Simulation summary

The reaction SiH3Cl → SiH3* + Cl* (opening one of the surface's Si-Si bonds) on Si(100)-(2×1), with one Cl on each dimer atom (1.18 nm² cell, gas at 10 Pa) was studied in transition-state theory on r2SCAN+rVV10 (remark: this method missed its lab check on sticking probabilities; the product can fall back, so it assumes a further step that takes 1 s; with estimated vibrations), where its log10 of the net rate per site in s⁻¹ at 150 °C, ignoring competing reactions equals -33.1, its log10 of the net rate per site in s⁻¹ at 250 °C, ignoring competing reactions equals -29.0, its log10 of the net rate per site in s⁻¹ at 350 °C, ignoring competing reactions equals -26.4 and its log10 of the net rate per site in s⁻¹ at 450 °C, ignoring competing reactions equals -24.5.
Within one-shot HSE06 on r2SCAN+rVV10 orbitals and geometries, a cubic HfO2 (111) slab model (space group P-43m, 5 cation layers, no substrate) (2 × (O → NH) per face per cell, cell area 44 Å²) (remark: not checked against measurements) is found to have an E(parent bulk) − E(monoclinic P21/c bulk) of 184.8 meV per cation.